Computed values

| compound | space group | functional | average surface energy of the equilibrium crystal shape from slabs relaxed with a machine-learned potential rather than DFT [J/m²] | surface area share of the dominant form in the equilibrium morphology (slabs relaxed by ML potential, not DFT) [%] | flatness of the Wulff construction from slabs optimized with a machine-learned interatomic potential and not with DFT | Wulff shape elongation (MLIP-relaxed slabs, no DFT relaxation) | ECS sphericity from MLFF-relaxed slabs without DFT relaxation |
|---|---|---|---|---|---|---|---|
| rhombohedral perovskite LaAlO3 | - | a learned potential, on slabs that it relaxed and DFT didn't | 1.81 | 24 | 1.01 | 1 | 0.96 |
| Ba2YBiO6 | R-3 | a learned potential, on slabs that it relaxed and DFT didn't | 1.28 | 35 | 1.02 | 1 | 0.94 |
| LaPtGa | Pnma | a learned potential, on slabs that it relaxed and DFT didn't | 1.31 | 33 | 1.15 | 1.07 | 0.95 |
| Li2Mg3Al2Te2Se5 | P-3m1 | a learned potential, on slabs that it relaxed and DFT didn't | 0.26 | 70 | 4.05 | 1 | 0.66 |